Computed values

r2SCAN run on amorphous mixed oxide of indium, gallium and zinc in the atomic proportions 3:1:1, O atom (bonded to 2 In and 2 Zn; 3.81 Å from the defect) at an O vacancy (charge +2; the missing O was bonded to 3 In; nearest metals In at 2.1 Å, In at 2.2 Å, In at 2.3 Å, In at 3.2 Å and In at 3.3 Å) (remark: not checked against measurements; a learned potential made the glass; without the cell's charged background, about 0.2 eV higher per unit of positive charge; with the core hole its sign may differ) finished: initial-state O 1s binding-energy shift (relative to its element's mean in the defect-free film) = -0.09 eV, initial-state O 1s binding-energy shift (relative to the same atom without the defect) = 0.17 eV
r2SCAN run on amorphous InGaZnO4 of low density (5.24 g/cm³), O atom (bonded to 1 Ga and 2 Zn; to 1 In and 2 Zn without the defect; 2.41 Å from the defect) at an O vacancy (charge +2; the missing O was bonded to 2 Ga and 1 Zn; nearest metals Ga at 1.8 Å, Ga at 2.0 Å, Zn at 2.3 Å, Zn at 3.0 Å and Zn at 3.7 Å) (remark: not checked against measurements; a learned potential made the glass; includes a lasting rearrangement of the glass; without the cell's charged background, about 0.2 eV higher per unit of positive charge; with the core hole its sign may differ) finished: initial-state O 1s binding-energy shift (relative to its element's mean in the defect-free film) = -0.33 eV, initial-state O 1s binding-energy shift (relative to the same atom without the defect) = 0.26 eV
r2SCAN run on amorphous mixed oxide of indium, gallium and zinc in the atomic proportions 1:3:6, O atom (bonded to 2 Ga and 2 Zn; 2.63 Å from the defect) at an O vacancy holding one H (charge +1; as H on metal; the missing O was bonded to 1 In, 1 Ga and 2 Zn; nearest metals Ga at 1.9 Å, Zn at 2.0 Å, Zn at 2.4 Å, In at 2.8 Å and Zn at 3.6 Å) (remark: not checked against measurements; a learned potential made the glass; without the cell's charged background, about 0.2 eV higher per unit of positive charge; with the core hole its sign may differ) finished: initial-state O 1s binding-energy shift (relative to its element's mean in the defect-free film) = 0.65 eV, initial-state O 1s binding-energy shift (relative to the same atom without the defect) = 0.13 eV
r2SCAN run on amorphous In-Ga-Zn oxide (In:Ga:Zn = 4:2:3), O atom (bonded to 2 In and 2 Zn; 3.31 Å from the defect) at interstitial H (charge +1; as a hydroxyl; nearest metals Zn at 2.3 Å, Zn at 2.4 Å, Zn at 2.8 Å, In at 2.9 Å and Zn at 2.9 Å) (remark: not checked against measurements; a learned potential made the glass; without the cell's charged background, about 0.2 eV higher per unit of positive charge; with the core hole its sign may differ) finished: initial-state O 1s binding-energy shift (relative to its element's mean in the defect-free film) = -0.35 eV, initial-state O 1s binding-energy shift (relative to the same atom without the defect) = 0.33 eV
r2SCAN run on amorphous mixed oxide of indium, gallium and zinc in the atomic proportions 1:1:4, O atom (bonded to 1 In, 1 Ga and 2 Zn; 3.99 Å from the defect) at interstitial H (charge -1; as a hydroxyl; nearest metals Ga at 2.5 Å, In at 2.5 Å, In at 2.6 Å, In at 2.7 Å and Zn at 2.8 Å) (remark: not checked against measurements; a learned potential made the glass; it may ionize in a larger cell; metals trap two of the electrons, and in HSE06 such forms are almost never as stable as charge +1; includes a lasting rearrangement of the glass; without the cell's charged background, about 0.2 eV higher per unit of positive charge; with the core hole its sign may differ) finished: initial-state O 1s binding-energy shift (relative to its element's mean in the defect-free film) = 0.30 eV, initial-state O 1s binding-energy shift (relative to the same atom without the defect) = 0.32 eV
r2SCAN run on amorphous In-Ga-Zn oxide (In:Ga:Zn = 4:1:1), O atom (bonded to 2 In, 1 Ga and 1 Zn; 2.80 Å from the defect) at an O vacancy holding one H (charge +1; as H on metal; the missing O was bonded to 2 In and 2 Ga; nearest metals Ga at 1.8 Å, Ga at 2.0 Å, In at 2.3 Å, In at 2.4 Å and Ga at 3.4 Å) (remark: not checked against measurements; a learned potential made the glass; without the cell's charged background, about 0.2 eV higher per unit of positive charge; with the core hole its sign may differ) finished: initial-state O 1s binding-energy shift (relative to its element's mean in the defect-free film) = 0.30 eV, initial-state O 1s binding-energy shift (relative to the same atom without the defect) = 0.13 eV
r2SCAN run on amorphous In-Ga-Zn oxide (In:Ga:Zn = 3:1:2), O atom (bonded to 2 In and 2 Zn; 3.14 Å from the defect) at an O vacancy holding two H (charge 0; as two H on metals; the missing O was bonded to 4 In; nearest metals In at 1.9 Å, In at 2.2 Å, In at 2.4 Å, In at 2.4 Å and Ga at 3.4 Å) (remark: not checked against measurements; a learned potential made the glass; with the core hole its sign may differ) finished: initial-state O 1s binding-energy shift (relative to its element's mean in the defect-free film) = 0.10 eV, initial-state O 1s binding-energy shift (relative to the same atom without the defect) = -0.12 eV
r2SCAN run on amorphous In-Ga-O with In:Ga = 3:1, O atom (bonded to 4 In; 3.08 Å from the defect) at interstitial H (charge +1; as a hydroxyl; nearest metals In at 2.6 Å, In at 2.6 Å, Ga at 2.8 Å, In at 2.8 Å and In at 3.2 Å) (remark: not checked against measurements; a learned potential made the glass; includes a lasting rearrangement of the glass; without the cell's charged background, about 0.2 eV higher per unit of positive charge; with the core hole its sign may differ) finished: initial-state O 1s binding-energy shift (relative to its element's mean in the defect-free film) = -0.28 eV, initial-state O 1s binding-energy shift (relative to the same atom without the defect) = 0.09 eV
r2SCAN run on amorphous mixed oxide of indium, gallium and zinc in the atomic proportions 2:1:2, O atom (bonded to 3 In and 1 Ga; 3.97 Å from the defect) at interstitial H (charge +1; as a hydroxyl; nearest metals Zn at 2.4 Å, In at 2.5 Å, Ga at 2.5 Å, Ga at 2.5 Å and Zn at 2.6 Å) (remark: not checked against measurements; a learned potential made the glass; without the cell's charged background, about 0.2 eV higher per unit of positive charge; with the core hole its sign may differ) finished: initial-state O 1s binding-energy shift (relative to its element's mean in the defect-free film) = 0.05 eV, initial-state O 1s binding-energy shift (relative to the same atom without the defect) = -0.05 eV
r2SCAN run on amorphous In-Ga-O with In:Ga = 1:1, O atom (bonded to 1 In and 2 Ga; 3.30 Å from the defect) at an O vacancy (charge +2; the missing O was bonded to 4 In; nearest metals In at 2.1 Å, In at 2.2 Å, In at 2.5 Å, In at 2.7 Å and Ga at 3.7 Å) (remark: not checked against measurements; a learned potential made the glass; without the cell's charged background, about 0.2 eV higher per unit of positive charge; with the core hole its sign may differ) finished: initial-state O 1s binding-energy shift (relative to its element's mean in the defect-free film) = 0.59 eV, initial-state O 1s binding-energy shift (relative to the same atom without the defect) = 0.08 eV
r2SCAN run on Ga2O3 (amorphous), O atom (bonded to 3 Ga; 3.83 Å from the defect) at an O vacancy holding two H (charge +2; as one H on metal and a hydroxyl; the missing O was bonded to 4 Ga; nearest metals Ga at 1.8 Å, Ga at 2.1 Å, Ga at 2.2 Å, Ga at 2.4 Å and Ga at 3.3 Å) (remark: not checked against measurements; a learned potential made the glass; without the cell's charged background, about 0.2 eV higher per unit of positive charge; with the core hole its sign may differ) finished: initial-state O 1s binding-energy shift (relative to its element's mean in the defect-free film) = 0.24 eV, initial-state O 1s binding-energy shift (relative to the same atom without the defect) = 0.16 eV
r2SCAN run on amorphous mixed oxide of indium, gallium and zinc in the atomic proportions 1:3:2, O atom (bonded to 3 Ga; 2.72 Å from the defect) at interstitial H (charge +1; as a hydroxyl; nearest metals Ga at 2.3 Å, Zn at 2.4 Å, Ga at 3.3 Å, Zn at 3.3 Å and Zn at 3.4 Å) (remark: not checked against measurements; a learned potential made the glass; without the cell's charged background, about 0.2 eV higher per unit of positive charge; with the core hole its sign may differ) finished: initial-state O 1s binding-energy shift (relative to its element's mean in the defect-free film) = 0.65 eV, initial-state O 1s binding-energy shift (relative to the same atom without the defect) = 0.07 eV
r2SCAN run on amorphous In-Ga-O with In:Ga = 1:5, O atom (of a hydroxyl; neighbours Ga at 1.98 Å (which has 5 O), In at 2.29 Å (5 O), In at 2.57 Å (4 O); H at 0.976 Å; 0.98 Å from the defect) at interstitial H (charge -1; as a hydroxyl; nearest metals Ga at 2.6 Å, Ga at 2.6 Å, In at 2.8 Å, Ga at 3.1 Å and Ga at 3.1 Å) (remark: not checked against measurements; a learned potential made the glass; metals trap two of the electrons, and in HSE06 such forms are almost never as stable as charge +1; without the cell's charged background, about 0.2 eV higher per unit of positive charge; with the core hole its sign may differ) finished: initial-state O 1s binding-energy shift (relative to its element's mean in the defect-free film) = 0.02 eV, initial-state O 1s binding-energy shift (relative to the same atom without the defect) = -0.01 eV
r2SCAN run on amorphous mixed oxide of indium, gallium and zinc in the atomic proportions 10:1:1, O atom (bonded to 3 In and 1 Zn; 3.89 Å from the defect) at an O vacancy (charge +2; the missing O was bonded to 3 In and 1 Zn; nearest metals In at 2.5 Å, In at 2.5 Å, In at 2.6 Å, Zn at 2.7 Å and In at 3.3 Å) (remark: not checked against measurements; a learned potential made the glass; without the cell's charged background, about 0.2 eV higher per unit of positive charge; with the core hole its sign may differ) finished: initial-state O 1s binding-energy shift (relative to its element's mean in the defect-free film) = -0.21 eV, initial-state O 1s binding-energy shift (relative to the same atom without the defect) = 0.10 eV
r2SCAN run on amorphous In-Ga oxide (In:Ga = 2:1), O atom (bonded to 3 In and 1 Ga; 3.12 Å from the defect) at an O vacancy holding one H (charge +1; as H on metal; the missing O was bonded to 2 In and 1 Ga; nearest metals Ga at 1.9 Å, In at 2.0 Å, In at 2.1 Å, Ga at 3.4 Å and In at 3.6 Å) (remark: not checked against measurements; a learned potential made the glass; without the cell's charged background, about 0.2 eV higher per unit of positive charge; with the core hole its sign may differ) finished: initial-state O 1s binding-energy shift (relative to its element's mean in the defect-free film) = 0.13 eV, initial-state O 1s binding-energy shift (relative to the same atom without the defect) = 0.03 eV
r2SCAN run on amorphous In-Zn-O with In:Zn = 1:2, O atom (bonded to 2 In and 1 Zn; 3.52 Å from the defect) at interstitial H (charge -1; as a hydroxyl; nearest metals Zn at 2.5 Å, Zn at 2.5 Å, In at 2.5 Å, Zn at 2.6 Å and Zn at 2.8 Å) (remark: not checked against measurements; a learned potential made the glass; metals trap two of the electrons, and in HSE06 such forms are almost never as stable as charge +1; without the cell's charged background, about 0.2 eV higher per unit of positive charge; with the core hole its sign may differ) finished: initial-state O 1s binding-energy shift (relative to its element's mean in the defect-free film) = -0.36 eV, initial-state O 1s binding-energy shift (relative to the same atom without the defect) = -0.02 eV
r2SCAN run on amorphous mixed oxide of indium, gallium and zinc in the atomic proportions 2:2:1, O atom (bonded to 1 In, 2 Ga and 1 Zn; 2.87 Å from the defect) at interstitial H (charge +1; as a hydroxyl; nearest metals In at 2.3 Å, In at 2.6 Å, In at 2.7 Å, In at 2.7 Å and Ga at 3.0 Å) (remark: not checked against measurements; a learned potential made the glass; includes a lasting rearrangement of the glass; without the cell's charged background, about 0.2 eV higher per unit of positive charge; with the core hole its sign may differ) finished: initial-state O 1s binding-energy shift (relative to its element's mean in the defect-free film) = 0.82 eV, initial-state O 1s binding-energy shift (relative to the same atom without the defect) = 0.08 eV
r2SCAN run on amorphous Ga-Zn-O with Ga:Zn = 1:2, O atom (neighbours Ga at 1.88 Å (which has 4 O), Zn at 1.95 Å (4 O), Zn at 1.99 Å (4 O)), sample 2, generated by quenching, no defect introduced (remark: not checked against measurements; a learned potential made the glass) finished: initial-state O 1s binding-energy shift (relative to its element's mean in the defect-free film) = -0.53 eV
r2SCAN run on amorphous mixed oxide of indium, gallium and zinc in the atomic proportions 1:2:1, O atom (bonded to 2 In, 1 Ga and 1 Zn; 3.96 Å from the defect) at interstitial H (charge -1; as H on metal; nearest metals Zn at 1.6 Å, In at 1.9 Å, Ga at 2.8 Å, In at 2.9 Å and In at 2.9 Å) (remark: not checked against measurements; a learned potential made the glass; usually not the lowest form at this charge; without the cell's charged background, about 0.2 eV higher per unit of positive charge; with the core hole its sign may differ) finished: initial-state O 1s binding-energy shift (relative to its element's mean in the defect-free film) = -0.28 eV, initial-state O 1s binding-energy shift (relative to the same atom without the defect) = 0.01 eV
r2SCAN run on amorphous In-Zn-O with In:Zn = 1:5, O atom (bonded to 1 In and 3 Zn; 3.76 Å from the defect) at interstitial H (charge +1; as a hydroxyl; nearest metals Zn at 2.5 Å, Zn at 2.5 Å, Zn at 2.5 Å, Zn at 2.6 Å and Zn at 2.7 Å) (remark: not checked against measurements; a learned potential made the glass; without the cell's charged background, about 0.2 eV higher per unit of positive charge; with the core hole its sign may differ) finished: initial-state O 1s binding-energy shift (relative to its element's mean in the defect-free film) = 0.45 eV, initial-state O 1s binding-energy shift (relative to the same atom without the defect) = 0.12 eV
r2SCAN run on amorphous In-Zn oxide (In:Zn = 1:3), O atom (bonded to 4 Zn; 3.02 Å from the defect) at an O vacancy holding one H (charge -1; as H on metal; the missing O was bonded to 4 Zn; nearest metals Zn at 1.3 Å, Zn at 1.7 Å, Zn at 1.7 Å, Zn at 2.8 Å and In at 3.3 Å) (remark: not checked against measurements; a learned potential made the glass; it may ionize in a larger cell; metals trap two of the electrons, and in HSE06 such forms are almost never as stable as charge +1; includes a lasting rearrangement of the glass; without the cell's charged background, about 0.2 eV higher per unit of positive charge; with the core hole its sign may differ) finished: initial-state O 1s binding-energy shift (relative to its element's mean in the defect-free film) = -0.16 eV, initial-state O 1s binding-energy shift (relative to the same atom without the defect) = -0.35 eV
r2SCAN run on amorphous mixed oxide of indium, gallium and zinc in the atomic proportions 5:1:3, O atom (bonded to 3 In and 1 Zn; 2.91 Å from the defect) at interstitial H (charge +1; as a hydroxyl; nearest metals In at 2.5 Å, In at 2.5 Å, In at 3.0 Å, In at 3.0 Å and In at 3.0 Å) (remark: not checked against measurements; a learned potential made the glass; without the cell's charged background, about 0.2 eV higher per unit of positive charge; with the core hole its sign may differ) finished: initial-state O 1s binding-energy shift (relative to its element's mean in the defect-free film) = 0.08 eV, initial-state O 1s binding-energy shift (relative to the same atom without the defect) = -0.11 eV
r2SCAN run on amorphous In-Zn-O with In:Zn = 1:1, O atom (bonded to 4 Zn; 3.68 Å from the defect) at interstitial H (charge +1; as a hydroxyl; nearest metals Zn at 2.5 Å, Zn at 2.6 Å, Zn at 2.6 Å, Zn at 2.7 Å and Zn at 2.7 Å) (remark: not checked against measurements; a learned potential made the glass; the structure isn't a minimum in HSE06; includes a lasting rearrangement of the glass; without the cell's charged background, about 0.2 eV higher per unit of positive charge; with the core hole its sign may differ) finished: initial-state O 1s binding-energy shift (relative to its element's mean in the defect-free film) = 0.10 eV, initial-state O 1s binding-energy shift (relative to the same atom without the defect) = 0.17 eV
r2SCAN run on amorphous mixed oxide of indium, gallium and zinc in the atomic proportions 1:4:1, O atom (bonded to 1 In, 1 Ga and 1 Zn; 3.60 Å from the defect) at an O vacancy holding two H (charge +2; as one H on metal and a hydroxyl; the missing O was bonded to 1 In and 2 Ga; nearest metals Ga at 1.6 Å, Ga at 2.0 Å, In at 2.6 Å, Ga at 3.2 Å and Ga at 3.3 Å) (remark: not checked against measurements; a learned potential made the glass; without the cell's charged background, about 0.2 eV higher per unit of positive charge; with the core hole its sign may differ) finished: initial-state O 1s binding-energy shift (relative to its element's mean in the defect-free film) = -0.33 eV, initial-state O 1s binding-energy shift (relative to the same atom without the defect) = -0.01 eV
r2SCAN run on amorphous mixed oxide of indium, gallium and zinc in the atomic proportions 1:1:2, O atom (bonded to 4 Zn; 3.48 Å from the defect) at an O vacancy (charge +2; the missing O was bonded to 1 Ga and 2 Zn; nearest metals Zn at 1.9 Å, Zn at 2.1 Å, Ga at 2.6 Å, Ga at 3.1 Å and Zn at 3.2 Å) (remark: not checked against measurements; a learned potential made the glass; without the cell's charged background, about 0.2 eV higher per unit of positive charge; with the core hole its sign may differ) finished: initial-state O 1s binding-energy shift (relative to its element's mean in the defect-free film) = 0.51 eV, initial-state O 1s binding-energy shift (relative to the same atom without the defect) = 0.36 eV
r2SCAN run on amorphous mixed oxide of indium, gallium and zinc in the atomic proportions 2:1:1, O atom (bonded to 3 In and 1 Ga; 3.03 Å from the defect) at interstitial H (charge -1; as H on metal; nearest metals Ga at 1.5 Å, In at 2.3 Å, In at 2.9 Å, In at 3.1 Å and In at 3.3 Å) (remark: not checked against measurements; a learned potential made the glass; usually not the lowest form at this charge; includes a lasting rearrangement of the glass; without the cell's charged background, about 0.2 eV higher per unit of positive charge; with the core hole its sign may differ) finished: initial-state O 1s binding-energy shift (relative to its element's mean in the defect-free film) = 0.12 eV, initial-state O 1s binding-energy shift (relative to the same atom without the defect) = 0.43 eV
r2SCAN run on amorphous In-Zn oxide (In:Zn = 2:1), O atom (bonded to 3 In; 3.59 Å from the defect) at interstitial H (charge +1; as a hydroxyl; nearest metals In at 2.6 Å, Zn at 2.6 Å, In at 2.7 Å, In at 3.1 Å and In at 3.2 Å) (remark: not checked against measurements; a learned potential made the glass; includes a lasting rearrangement of the glass; without the cell's charged background, about 0.2 eV higher per unit of positive charge; with the core hole its sign may differ) finished: initial-state O 1s binding-energy shift (relative to its element's mean in the defect-free film) = -0.24 eV, initial-state O 1s binding-energy shift (relative to the same atom without the defect) = 0.10 eV